Computed values

Calculations on a C atom (bonded to O and Co, and to Si of the surface) of intact adsorbed Co(CO)3(NO) on bare Si(100), with buckled dimers (p(2×2)) (coverage 0.85 per nm²) with r2SCAN ΔSCF on r2SCAN+rVV10 geometries (remark: its lab check passed, but had no case like this; less sure, as electrons probably drifted into a level that the hole pulls down) yield a core-level C 1s binding energy (from the vacuum level of the adsorbate-free surface, calibrated to one measured line) of 291.17 eV.
Calculations on Cl(O) in Si2ON2 (Cmc2_1) (Δμ_i = 0 for all elements, relative to the elemental phases) with hybrid DFT (HSE06) (remark: not checked against measurements) yield a formation energy with Fermi level in mid gap of 4.99 eV, a most stable charge with Fermi level in mid gap of 1 e, a formation energy with Fermi level at valence band top (charge +1) of 1.69 eV and a formation energy with Fermi level at valence band top (charge -1) of 9.78 eV.
Calculations on the Mg(Si)–O(N) center in beta-Si3N4 (most favourable atomic arrangement for each defect charge) with hybrid DFT (HSE06) (remark: its two charges lie on unlike sites or axes; not checked against measurements) yield a transition level above valence band (0/-1) of 0.54 eV, a pressure coefficient of the transition level's height above the valence band (0/-1) of -3 meV/GPa and a pressure coefficient of the transition level's depth below the conduction band (0/-1) of 16 meV/GPa.
With r2SCAN+rVV10, we obtain for the reaction BuSH → SBu* + H* (by S-H scission, on the surface's metal atoms; BuSH = butanethiol) on ruthenium (0001) surface with an ordered (2×2) oxygen adlayer in hcp hollows at 1/4 monolayer coverage (lateral cell area: 1.01 nm²) (remark: this method missed its lab check on barriers) an activation barrier (from the adsorbed state) of 0.57 eV and a transition-state energy (relative to the separated reactants) of -1.34 eV.
Calculations on Hf0.5Zr0.5O2:Mg (Pca2₁, 3.12% cation-site substitution, 1.56% of O sites vacant for charge balance) (coherently strained (001) film, -1% biaxial, disorder represented by one Zr16Hf15MgO63 quasirandom cell, single ferroelectric domain, 1-axis long, 3-axis parallel to the fluorite-referenced polarization) with DFT (r2SCAN) (remark: not checked against measurements) yield an elastic constant C44 of 87 GPa, an elastic constant C55 of 86 GPa and an elastic constant C66 of 127 GPa.
Calculations on substitutional defect O_Te in an unsupported 2H-WTe2 sheet one monolayer thick with r2SCAN+rVV10 yield a most stable charge with Fermi level in mid gap of 0.00 e.
Calculations on the reaction InCl3(PMe3)2* + 3 H* (on O) → In vacancy holding 3 H + InCl3(PMe3)2(g) at a top In atom (originally bonded to 5 O) on pristine bixbyite In2O3(111) surface (lateral cell area of 1.78 nm²) with ωB97M-V//r2SCAN+rVV10 (remark: not checked against measurements; a state may be metastable) yield a desorption energy of the etch product of 2.83 eV.
Calculations on the gas-phase ligand exchange CoCp(CO)2 + AlH3 → CoH(CO)2 + AlH2Cp with r2SCAN-D4//ωB97X-D3(BJ) (remark: not checked against measurements; one step's saddle wasn't found in DFT) yield a transition-state enthalpy at 298 K (relative to the separated reactants, singlet path, step 2 of 2) of 5.6 kJ/mol.